Within DFT-PBEsol, In-substituted wurtzite AlN (16.7% cation-site substitution) ((0001) film at +1% biaxial strain, one quasi-random Al40In8N48 cell, single domain) (remark: not checked against measurements) is found to have an elastic stiffness coefficient c11 (Voigt notation) of 325 GPa, an elastic stiffness coefficient c12 (Voigt notation) of 117 GPa, an elastic stiffness coefficient c13 (Voigt notation) of 102 GPa, an elastic stiffness coefficient c33 (Voigt notation) of 313 GPa and an elastic stiffness coefficient c44 (Voigt notation) of 98 GPa.

wurtzite GaN with Sc on 37.5% of the cation sites (stress-free, one quasi-random Ga30Sc18N48 cell, single domain) was studied in DFT-r2SCAN (remark: not checked against measurements), where its elastic stiffness coefficient c11 (Voigt notation) equals 278 GPa, its elastic stiffness coefficient c12 (Voigt notation) equals 137 GPa, its elastic stiffness coefficient c13 (Voigt notation) equals 124 GPa, its elastic stiffness coefficient c33 (Voigt notation) equals 220 GPa and its elastic stiffness coefficient c44 (Voigt notation) equals 76 GPa.

Within DFT-r2SCAN, wurtzite-structure AlN containing 8.33 at.% magnesium and 8.33 at.% titanium relative to total cations ((0001) film at -2% biaxial strain, one quasi-random Al40Mg4Ti4N48 cell, single domain) (remark: not checked against measurements) is found to have an elastic stiffness coefficient c11 (Voigt notation) of 399 GPa, an elastic stiffness coefficient c12 (Voigt notation) of 166 GPa, an elastic stiffness coefficient c13 (Voigt notation) of 117 GPa, an elastic stiffness coefficient c33 (Voigt notation) of 369 GPa and an elastic stiffness coefficient c44 (Voigt notation) of 103 GPa.

Within DFT-PBEsol, Sr-doped polar orthorhombic HfO2 (Pca2₁) with Sr on 6.25% of cation sites and charge-compensating vacancies on 3.12% of O sites ((001) film at -2% biaxial strain, one quasi-random Hf30Sr2O62 cell, single domain, axis 1 the long one and 3 along the polarization as counted from fluorite) (remark: not checked against measurements) is found to have an elastic stiffness coefficient c11 (Voigt notation) of 399 GPa, an elastic stiffness coefficient c22 (Voigt notation) of 340 GPa, an elastic stiffness coefficient c33 (Voigt notation) of 376 GPa, an elastic stiffness coefficient c23 (Voigt notation) of 132 GPa, an elastic stiffness coefficient c13 (Voigt notation) of 135 GPa and an elastic stiffness coefficient c12 (Voigt notation) of 173 GPa.

Pca2₁ Hf0.5Zr0.5O2 with 9.38% Si on the cation sites (stress-free, one quasi-random Zr15Hf14Si3O64 cell, single domain, axis 1 the long one and 3 along the polarization as counted from fluorite) was studied in DFT (LDA) (remark: not checked against measurements), where its elastic stiffness coefficient c11 (Voigt notation) equals 355 GPa, its elastic stiffness coefficient c22 (Voigt notation) equals 380 GPa, its elastic stiffness coefficient c33 (Voigt notation) equals 380 GPa, its elastic stiffness coefficient c23 (Voigt notation) equals 138 GPa, its elastic stiffness coefficient c13 (Voigt notation) equals 122 GPa and its elastic stiffness coefficient c12 (Voigt notation) equals 148 GPa.

wurtzite AlN with Mg on 16.7% of the cation sites and Zr on 16.7% of the cation sites ((0001) film at -2% biaxial strain, one quasi-random Al32Mg8Zr8N48 cell, single domain) was studied in r²SCAN+rVV10 (remark: not checked against measurements), where its elastic stiffness coefficient c11 (Voigt notation) equals 324 GPa, its elastic stiffness coefficient c12 (Voigt notation) equals 155 GPa, its elastic stiffness coefficient c13 (Voigt notation) equals 124 GPa, its elastic stiffness coefficient c33 (Voigt notation) equals 284 GPa and its elastic stiffness coefficient c44 (Voigt notation) equals 84 GPa.

wurtzite-structure GaN containing 12.5 at.% zinc and 12.5 at.% tin relative to total cations (stress-free, one quasi-random Ga36Zn6Sn6N48 cell, single domain) was studied in DFT (LDA) (remark: not checked against measurements), where its elastic stiffness coefficient c11 (Voigt notation) equals 330 GPa, its elastic stiffness coefficient c12 (Voigt notation) equals 133 GPa, its elastic stiffness coefficient c13 (Voigt notation) equals 100 GPa, its elastic stiffness coefficient c33 (Voigt notation) equals 358 GPa and its elastic stiffness coefficient c44 (Voigt notation) equals 83 GPa.

Within DFT-PBEsol, wurtzite-structure AlN containing 25 at.% magnesium and 12.5 at.% tantalum relative to total cations ((0001) film at -2% biaxial strain, one quasi-random Al30Mg12Ta6N48 cell, single domain) (remark: not checked against measurements) is found to have an elastic stiffness coefficient c11 (Voigt notation) of 306 GPa, an elastic stiffness coefficient c12 (Voigt notation) of 143 GPa, an elastic stiffness coefficient c13 (Voigt notation) of 111 GPa, an elastic stiffness coefficient c33 (Voigt notation) of 263 GPa and an elastic stiffness coefficient c44 (Voigt notation) of 75 GPa.

wurtzite AlN with Y on 8.33% of the cation sites ((0001) film at +2% biaxial strain, one quasi-random Al44Y4N48 cell, single domain) was studied in r²SCAN+rVV10 (remark: not checked against measurements), where its elastic stiffness coefficient c11 (Voigt notation) equals 329 GPa, its elastic stiffness coefficient c12 (Voigt notation) equals 118 GPa, its elastic stiffness coefficient c13 (Voigt notation) equals 110 GPa, its elastic stiffness coefficient c33 (Voigt notation) equals 283 GPa and its elastic stiffness coefficient c44 (Voigt notation) equals 118 GPa.

wurtzite-structure GaN containing 8.33 at.% zinc and 8.33 at.% silicon relative to total cations ((0001) film at 0% biaxial strain, one quasi-random Ga40Zn4Si4N48 cell, single domain) was studied in DFT (LDA) (remark: not checked against measurements), where its elastic stiffness coefficient c11 (Voigt notation) equals 362 GPa, its elastic stiffness coefficient c12 (Voigt notation) equals 138 GPa, its elastic stiffness coefficient c13 (Voigt notation) equals 102 GPa, its elastic stiffness coefficient c33 (Voigt notation) equals 400 GPa and its elastic stiffness coefficient c44 (Voigt notation) equals 94 GPa.

Within DFT-PBEsol, wurtzite AlN with Zn on 8.33% of the cation sites and Zr on 8.33% of the cation sites ((0001) film at -1% biaxial strain, one quasi-random Al40Zn4Zr4N48 cell, single domain) (remark: not checked against measurements) is found to have an elastic stiffness coefficient c11 (Voigt notation) of 348 GPa, an elastic stiffness coefficient c12 (Voigt notation) of 151 GPa, an elastic stiffness coefficient c13 (Voigt notation) of 118 GPa, an elastic stiffness coefficient c33 (Voigt notation) of 322 GPa and an elastic stiffness coefficient c44 (Voigt notation) of 90 GPa.

Si-doped polar orthorhombic (Pca2_1) Hf0.5Zr0.5O2 with Si on 3.12% of the cation sites and uncompensated vacancies on 3.12% of the O sites (stress-free, one quasi-random Zr16Hf15SiO62 cell, single domain, axis 1 the long one and 3 along the polarization as counted from fluorite) was studied in DFT-r2SCAN (remark: not checked against measurements), where its elastic stiffness coefficient c11 (Voigt notation) equals 342 GPa, its elastic stiffness coefficient c22 (Voigt notation) equals 360 GPa, its elastic stiffness coefficient c33 (Voigt notation) equals 371 GPa, its elastic stiffness coefficient c23 (Voigt notation) equals 118 GPa, its elastic stiffness coefficient c13 (Voigt notation) equals 99 GPa and its elastic stiffness coefficient c12 (Voigt notation) equals 121 GPa.

wurtzite-structure GaN containing 16.7 at.% zinc and 16.7 at.% hafnium relative to total cations ((0001) film at +2% biaxial strain, one quasi-random Ga32Zn8Hf8N48 cell, single domain) was studied in r²SCAN+rVV10 (remark: not checked against measurements), where its elastic stiffness coefficient c11 (Voigt notation) equals 276 GPa, its elastic stiffness coefficient c12 (Voigt notation) equals 118 GPa, its elastic stiffness coefficient c13 (Voigt notation) equals 108 GPa, its elastic stiffness coefficient c33 (Voigt notation) equals 233 GPa and its elastic stiffness coefficient c44 (Voigt notation) equals 84 GPa.

polar orthorhombic (Pca21) ZrO2 with Sc on 12.5% of the cation sites and Nb on 12.5% of the cation sites (stress-free, one quasi-random Zr24Sc4Nb4O64 cell, single domain, axis 1 the long one and 3 along the polarization as counted from fluorite) was studied in DFT-PBEsol (remark: not checked against measurements), where its elastic stiffness coefficient c11 (Voigt notation) equals 335 GPa, its elastic stiffness coefficient c22 (Voigt notation) equals 361 GPa, its elastic stiffness coefficient c33 (Voigt notation) equals 353 GPa, its elastic stiffness coefficient c23 (Voigt notation) equals 118 GPa, its elastic stiffness coefficient c13 (Voigt notation) equals 96 GPa and its elastic stiffness coefficient c12 (Voigt notation) equals 128 GPa.

Within DFT-r2SCAN, Ga-substituted wurtzite Al0.83Sc0.17N (50% cation-site substitution) (stress-free, one quasi-random Ga24Al16Sc8N48 cell, single domain) (remark: not checked against measurements) is found to have an elastic stiffness coefficient c11 (Voigt notation) of 329 GPa, an elastic stiffness coefficient c12 (Voigt notation) of 138 GPa, an elastic stiffness coefficient c13 (Voigt notation) of 115 GPa, an elastic stiffness coefficient c33 (Voigt notation) of 309 GPa and an elastic stiffness coefficient c44 (Voigt notation) of 93 GPa.

polar orthorhombic (Pca21) ZrO2 with Ba on 6.25% of the cation sites and W on 6.25% of the cation sites (stress-free, one quasi-random Zr28Ba2W2O64 cell, single domain, axis 1 the long one and 3 along the polarization as counted from fluorite) was studied in DFT-PBEsol (remark: not checked against measurements), where its elastic stiffness coefficient c11 (Voigt notation) equals 234 GPa, its elastic stiffness coefficient c22 (Voigt notation) equals 301 GPa, its elastic stiffness coefficient c33 (Voigt notation) equals 306 GPa, its elastic stiffness coefficient c23 (Voigt notation) equals 112 GPa, its elastic stiffness coefficient c13 (Voigt notation) equals 73 GPa and its elastic stiffness coefficient c12 (Voigt notation) equals 93 GPa.